crystal, system, functional, remark, result
substitutional Cl on the O site in amorphous In-Ga-O (In:Ga = 1:5), "relative to half a molecule each of Cl2 and O2, electron chemical potential at the CBM, O site originally bonded to Ga at 1.83, 1.95 and 1.95 Å", HISS, a learned potential made the glass; not checked against measurements; one site in one model; includes a lasting rearrangement of the glass, energy required to form the defect in charge state +1 2.33 eV
alpha-quartz SiO2, "Mg_Si-B_Si, charge -1, atom: B with 3 O at 1.36 to 1.38 Å, part of the defect", HSE06 ΔSCF on r2SCAN geometries, "such values missed their lab check, which had only other elements", B 1s core-level shift with respect to B_Si in the -1 charge state 1.13 eV